{"compound": "Si(110), with one H on each top Si atom, then modified (added HF: 3.2 per nm²)", "system": "recoil ejection of H from the surface, kick along the outward normal to the H atom, which has 1 H-Si bond to the surface and lies 0.03 Å below the highest atom, 1.25 nm² cell at 0 K, one trajectory after a recoil of 4.369 eV", "method": "r2SCAN molecular dynamics", "peak restoring force on H [eV/Å]": 2.86, "hydrogen height increase Δh at peak force [Å]": 0.80, "emission angle with respect to the normal at the moment the hydrogen escapes the surface [deg]": 46, "lateral translational energy of H upon detachment from the surface [eV]": 0.23, "lattice kinetic energy as the departing H atom clears the slab [eV]": 0.06, "maximum atomic displacement in the slab as the H atom clears the surface [Å]": 0.18}